Simulation summary

Compound; Case; Method; Remark; Result
As4P3Br3; neutral As vacancy (next to 4 P) in a sheet, 30-atom cell; DFT (PBE); -; "out-of-plane distance between the outermost atoms 3.983 angstrom; mean radial displacement of the defect's first coordination shell (positive outward) -0.425 angstrom; maximum atomic displacement in the host lattice 1.003 angstrom"
zirconium(IV) selenide; P(Se) defect in a sheet, dopant: P, 7.14%; DFT (PBEsol); -; "out-of-plane distance between the outermost atoms 3.216 angstrom; doped-site bond distance d_avg, averaged over the 3 nearest neighbours 2.529 angstrom; relative variation of the area per atom -1.743 %"
MoSe4W; Cr(W) defect in a sheet, dopant: Cr, 12.5%; DFT (PBEsol); doubtful; "out-of-plane distance between the outermost atoms 3.348 angstrom; doped-site bond distance d_avg, averaged over the 6 nearest neighbours 2.429 angstrom; relative variation of the area per atom -0.366 %"
Sb2SSeTe; neutral Te vacancy (6-fold site) in a sheet, 20-atom cell; DFT (PBEsol); -; "out-of-plane distance between the outermost atoms 7.411 angstrom; mean radial displacement of the defect's first coordination shell (positive outward) -0.164 angstrom; maximum atomic displacement in the host lattice 0.526 angstrom"
S3Sb4Te3; neutral V(Sb) defect (next to 5 S and 1 Te) in a sheet, 20-atom simulation cell; DFT (PBEsol); -; "out-of-plane distance between the outermost atoms 7.330 angstrom; mean radial displacement of the defect's first coordination shell (positive outward) 0.208 angstrom; maximum atomic displacement in the host lattice 0.597 angstrom"
GeSb2SeTe3; Sn substituting for Sb (next to 6 Te) in a sheet, 25% Sn; DFT-LDA; -; "out-of-plane distance between the outermost atoms 10.67 angstrom; doped-site bond distance d_avg, averaged over the 6 nearest neighbours 3.046 angstrom; relative variation of the area per atom -0.992 %"
MoS6W2; neutral Mo(W) defect (site 1 of 2) in a sheet, 27-atom simulation cell; DFT-LDA; -; "out-of-plane distance between the outermost atoms 3.113 angstrom; mean radial displacement of the defect's first coordination shell (positive outward) -0.002 angstrom; maximum atomic displacement in the host lattice 0.004 angstrom"
SeTeW; neutral Se(Te) defect in a sheet, supercell of 36 atoms at an in-plane biaxial strain of +1.2%; DFT (PBEsol); -; "out-of-plane distance between the outermost atoms 3.536 angstrom; mean radial displacement of the defect's first coordination shell (positive outward) -0.018 angstrom; maximum atomic displacement in the host lattice 0.068 angstrom"
Al2SSe; neutral V(Se) defect in a sheet, 36-atom simulation cell; DFT (PBEsol); -; "out-of-plane distance between the outermost atoms 5.121 angstrom; mean radial displacement of the defect's first coordination shell (positive outward) -0.281 angstrom; maximum atomic displacement in the host lattice 0.347 angstrom"
AsPSi2; neutral P(As) defect (site 2 of 3) in a sheet, 36-atom simulation cell; DFT (PBE); -; "out-of-plane distance between the outermost atoms 4.778 angstrom; mean radial displacement of the defect's first coordination shell (positive outward) -0.023 angstrom; maximum atomic displacement in the host lattice 0.048 angstrom"
tellurium; (0001)-cut slab, thickness ≈ 8 Å, Se substituted for the outermost Te; DFT (PBEsol); -; out-of-plane distance between the outermost atoms 4.666 angstrom
MoTe4W; Br(Te) defect (next to 2 Mo and 1 W) in a sheet, dopant: Br, 12.5%; DFT (PBEsol); -; "out-of-plane distance between the outermost atoms 4.009 angstrom; doped-site bond distance d_avg, averaged over the 3 nearest neighbours 2.582 angstrom; relative variation of the area per atom -1.994 %"